Computed values

SiH2(NHtBu)2 adsorbed on Si(111), with one H on each top Si atom, associative (non-dissociative) adsorption at 0.65 nm⁻² by r2SCAN+rVV10 → distortion energy of the surface on adsorption 0.03 eV, distortion energy of the adsorbate, E_dist,ads 0.03 eV, adsorbate-surface interaction energy E_int at the adsorbed geometry -0.49 eV, ΔEc,nl on adsorption (nonlocal dispersion term) -0.43 eV
the gas-phase reaction Lu(NEt2)3 → Lu(NEt2)2 + NEt2 by a collision-limit estimate on PBE0-D3(BJ) (remark: not checked against measurements) → log10 k∞ (s⁻¹), upper bound, 200 °C -16.8, log10 k∞ (s⁻¹), upper bound, 300 °C -10.3, log10 k∞ (s⁻¹), upper bound, 400 °C -5.7